Task: estimate the r2SCAN+U result for MgMn(SeO4)2 [I-4m2] (remark: without LO-TO splitting).
Answer: highest Γ-point phonon frequency 891 cm^-1

Task: estimate the r2SCAN meta-GGA result for ZnIn2GeO6 [R3] (remark: without LO-TO splitting).
Answer: highest Γ-point phonon frequency 663 cm^-1

Task: estimate the r2SCAN meta-GGA result for marcasite-type ruthenium diphosphide [Pnnm] (remark: without LO-TO splitting).
Answer: highest Γ-point phonon frequency 507 cm^-1

Task: estimate the r2SCAN+U result for the magnesium vanadium oxide MgV4O10 [P-1] (remark: without LO-TO splitting).
Answer: highest Γ-point phonon frequency 916 cm^-1

Task: estimate the r2SCAN+U result for the calcium zirconium molybdenum oxide Ca2ZrMoO6 [P21/c] (remark: without LO-TO splitting).
Answer: highest Γ-point phonon frequency 777 cm^-1

Q: What does r2SCAN meta-GGA give for YAl3O6 [C2/c] (remark: without LO-TO splitting)?
A: The highest Γ-point phonon frequency is 892 cm^-1.

Q: What does r2SCAN meta-GGA give for RbIn(SeO4)2 [R-3] (remark: without LO-TO splitting)?
A: The highest Γ-point phonon frequency is 968 cm^-1.

Task: estimate the r2SCAN+rVV10 result for Y2CBr2 [R-3m] (remark: without LO-TO splitting).
Answer: highest Γ-point phonon frequency 514 cm^-1

Task: estimate the r2SCAN+U result for NiCrTeO6 [P-31c] (remark: has imaginary modes; without LO-TO splitting).
Answer: highest Γ-point phonon frequency 704 cm^-1

Q: What does r2SCAN+rVV10 give for Al5Sb3Se3 [Pmm2] (remark: without LO-TO splitting)?
A: The highest Γ-point phonon frequency is 414 cm^-1.

Task: estimate the r2SCAN+rVV10 result for LaAgTeS [R-3m] (remark: without LO-TO splitting).
Answer: highest Γ-point phonon frequency 259 cm^-1

Q: What does r2SCAN meta-GGA give for SrSc4Si5O17 [P21/m] (remark: without LO-TO splitting)?
A: The highest Γ-point phonon frequency is 1205 cm^-1.

Task: estimate the r2SCAN meta-GGA result for Mn(BH4)2 (manganese borohydride) [P-4n2] (remark: without LO-TO splitting).
Answer: highest Γ-point phonon frequency 2431 cm^-1

Task: estimate the r2SCAN meta-GGA result for Rb2MoO4 [Pnma] (remark: has imaginary modes; without LO-TO splitting).
Answer: highest Γ-point phonon frequency 914 cm^-1

Task: estimate the r2SCAN meta-GGA result for the silver gallium aluminum sulfide AgGaAl4S8 [P-42m] (remark: without LO-TO splitting).
Answer: highest Γ-point phonon frequency 516 cm^-1

Task: estimate the r2SCAN meta-GGA result for LaZnSn [P63/mmc] (remark: without LO-TO splitting).
Answer: highest Γ-point phonon frequency 185 cm^-1